DFT results

compound  case  method  ε<sub>HOMO</sub> of the starting slab relative to the vacuum level [eV]  lowest unoccupied energy level of the starting slab with respect to vacuum [eV]  ε<sub>HOMO</sub> of the product slab relative to the vacuum level after removal of any volatile product [eV]  slab LUMO energy relative to vacuum after the reaction step (any gaseous product removed) [eV]
α-cristobalite SiO2(101) with 4.9 single silanols per nm²  reaction O-BCl2* + N2H4 → O-BCl(NHNH2)* + HCl (co-reactant's ligand exchange; following O-H* + BCl3 → O-BCl2* + HCl; the grafted B is bonded to one O of the surface), 1.63 nm² cell  r2SCAN+rVV10  -8.25  -1.65  -6.49  -1.48